Computed values

ZnNiCaSi (Cmcm, orthorhombic) by r2SCAN, for the best-conducting or the mean polarisation (remark: above a zero of ε1 at 4.19 eV that is too damped to count) => energy of the first plasmon for the polarisation of highest conductivity or averaged over polarisations 13.87 eV
Cs2Sn2O3 (Pm-3m) by r2SCAN => ε∞ (r2SCAN) 4.22
La₄O₅Cl₂ (R3̄m, rhombohedral) by HSE06 => calculated bandgap energy 5.28 eV
Zn₃Rb₂Te₄ (C222, orthorhombic) by r2SCAN+rVV10 => static k value 10.7
NaPb2BrF4 (P4/mmm) by r2SCAN => ρ_calc 6.56 g/cm3, energy relative to competing phases -1 meV/atom, atomization energy per atom 3.84 eV atom⁻¹
Ga₆Ca₅As₂ (R3̄m, rhombohedral) by the learned potential PET-MAD, at its own relaxed structure and not DFT's => mean atomic volume of the MLFF-optimized structure 22.72 Å³ per atom, formation energy ΔEf with structures relaxed and evaluated by a machine-learned interatomic potential -0.844 eV atom⁻¹, ML-potential decomposition energy (negative if stable, all structures relaxed with the same potential) -7 meV/atom
anti-CdI2-type Ti2O (P-3m1) by r2SCAN+rVV10 => flat-surface absorptance averaged over the solar spectrum 46 %, localised surface plasmon Q factor (−ε1/ε2) for 633 nm light 0.00, reflectance (633 nm) 53 %, polarization contrast in reflectance at 633 nm 5 points
Bi2ZrB2O8 (R-3m) by HSE06 => calculated bandgap energy 4.32 eV